{"formula": "amorphous In-Ga-Zn-O (In:Ga:Zn = 2:1:3)", "case": "Zn atom (bonded to 4 O; 3.98 Å from the defect) at interstitial H (charge -1; as a hydroxyl; nearest metals Zn at 2.4 Å, Zn at 2.5 Å, Ga at 2.5 Å, In at 2.8 Å and Ga at 3.0 Å)", "xc": "r²SCAN", "remark": "not checked against measurements; a learned potential made the glass; metals trap two of the electrons, and in HSE06 such forms are almost never as stable as charge +1; includes a lasting rearrangement of the glass; without the cell's charged background, about 0.2 eV higher per unit of positive charge; with the core hole its sign may differ", "initial-state Zn 1s core-level binding energy shift relative to the Zn average in the defect-free film [eV]": -0.10, "Zn 1s binding energy shift in the initial-state approximation, relative to the same atom without the defect [eV]": 0.00}
{"formula": "alpha-gallium oxide", "sg": "R-3c", "case": "iron atom occupying a gallium lattice site, net charge: +2, number of unpaired electrons: 3", "xc": "GGA-PBEsol", "Fe self-force constant along the softest principal axis [eV/Å²]": 27.8, "middle eigenvalue of the on-site force-constant matrix of Fe [eV/Å²]": 31.5, "Fe self-force constant along the stiffest principal axis [eV/Å²]": 31.5}
{"formula": "reaction Mo((CH3)3CN)2(N(CH3)2)2* → Mo((CH3)3CN)(N(CH3)2)2* + (CH3)3CN* on Si-terminated tetragonal MoSi2(112) precovered with 3.6 I per nm²", "case": "slab area 1.65 × 10⁻¹⁴ cm² per cell", "xc": "r²SCAN+rVV10//rev-vdW-DF2", "remark": "the same calculation in rev-vdW-DF2 missed its lab check on clean surfaces' barriers; the surface itself rearranges; the clean surface was searched harder than the layer; it binds differently on the clean surface; the clean surface's value is doubtful", "coverage-induced shift of the transition-state energy from its clean-surface value, both relative to the gas phase [eV]": 0.99}
{"formula": "In in place of one Ta atom 0.9 Å below the N-terminated ε-TaN(10-11) surface", "case": "In relaxes off the site", "xc": "BEEF-vdW on rescaled rev-vdW-DF2 geometries", "remark": "the same calculation in rev-vdW-DF2 missed its lab check on pure metals; a host atom moved far off its site", "In-on-Ta defect formation energy E_f (chemical potentials: gas-phase InH3 − 3/2 H2 for In, elemental solid for Ta) [eV]": -0.26, "energy change on moving the impurity to this site from an equivalent site 3.3 Å below the surface [eV]": -2.62}